PBEsol on HSE06 geometries predicts that Al-site Ge adjacent to Al-site Ti (Ge_Al–Ti_Al) in w-aluminium nitride (charge -1, spin 1/2, about Cs symmetry, nucleus: Ge with 3 N at 1.96 to 1.98 Å and 1 Ti at 2.62 Å, part of the defect, 2.62 Å from the atom with the most spin) has a ⁷³Ge quadrupolar coupling constant of 53.6 MHz and a net spin within the atom's Voronoi cell of 0.059 electrons. r2SCAN+rVV10 gives the band of the bend of CH bonded to two C and Ru (the 2nd highest in wavenumber of 5 such; 2 modes per cell) at the reacting site after the step RuCp2 → C10H9Ru* + H* (RuCp2 dissociates at a C-H bond of a ring) on p(2×2)-O on Ru(0001) at a quarter monolayer in hcp hollows (lateral cell size 1.0 nm²) (remark: such values missed their lab check in r2SCAN+rVV10; the product may have lower forms) a position of the band's lowest-lying mode in the harmonic approximation of 1264 cm^-1 and an upper end of the band's harmonic frequency range of 1270 cm^-1. HSE06 ΔSCF on r2SCAN+rVV10 geometries gives a surface Zn atom (bonded to 2 F and 2 O, and to Br of the adsorbate; 2.6 Å below the adsorbate-free surface's top heavy atom) beside reacted HBr (split into Br (on Zn) and H (on O)) on fluorinated wurtzite ZnO(10-10), with 11.9 F per nm² (coverage 0.75 per nm²) (remark: its lab check passed, but had no case like this; the surface is metastable, as it has a lower form; other products may be lower) a Zn 2p3/2 binding energy shift relative to the substrate peak of 0.64 eV. RPBE on r2SCAN geometries gives Ti-site Be (Be_Ti) in titanium trialuminide (space group I4/mmm) (remark: not checked against measurements) a solution energy of Be relative to bulk Be and bulk Ti of 2.88 eV. PBEsol ΔSCF on r2SCAN+rVV10 geometries predicts that a Cl atom (bonded to Si; accepting an H bond from O; one of 2 alike) of intact adsorbed SiCl2 on (101) surface of α-cristobalite SiO2 bearing 2.4 trimethylsiloxy and 2.4 OH groups per square nanometer (surface concentration Γ = 0.61 nm⁻²) (remark: its lab check passed, but had no case like this; one of several forms of this termination; at best metastable, as a reacted form is lower) has a Cl 2p3/2 binding energy (referenced to the vacuum level of the adsorbate-free surface, calibrated to one measured line) of 203.84 eV. RPBE//rev-vdW-DF2 predicts that the reaction Ir(EtCp)(chd)* → Ir(cyclo[CH2CHCHCHCHCH])(EtCp)* + H* on Ir(211) precovered with 1.6 (EtCp) per nm² (1.82 nm² cell, chd: 1,3-cyclohexadiene) (remark: an adsorbate's ring lies on the surface, and has nearly left its metal; the reactant is unbound in this method, so this means little) has an Ea from the adsorbed reactant of 0.59 eV. r2SCAN meta-GGA predicts that a self-supporting film (orientation (110), thickness 1.19 nm) of zirconium disilicide (space group Cmcm) (20 atomic planes thick, silicon outermost on each side, initially 0.37 Å from the silicon plane beneath) has an optimized spacing between layers 1 and 2, counted from the top surface of 0.333 angstrom, an optimized spacing between layers 2 and 3, counted from the top surface of 1.014 angstrom and an optimized spacing between layers 3 and 4, counted from the top surface of 0.331 angstrom. r2SCAN + transition-state theory with a kT/h prefactor predicts that an ordinary Si-Si bond near the interface between SiO2 and Si(001) (model 3) (1.6 Å into the Si from interface 1, total charge 0, reaction: Si-Si + HCl → Si-Cl + H-Si) (remark: one path at one site in one model; more than one step, with one saddle converged; not checked against measurements) has a base-10 logarithm of the zero-point-corrected forward rate in s⁻¹ at 125 °C of -3.6, a base-10 logarithm of the zero-point-corrected forward rate in s⁻¹ at 400 °C of 3.4, a log10 of the reverse-reaction rate per second with zero-point vibrational energy correction, 125 °C of 2.6 and a log10 of the reverse-reaction rate per second with zero-point vibrational energy correction, 400 °C of 7.0.